DFT results

r2SCAN+U+rVV10 gives KNiFe2Br8 (space group P1) an effective mass mn* for electrons 4° away from [1−10] of 2.7 m_e and an effective mass mn* for electrons 4° away from [110] of 15 m_e.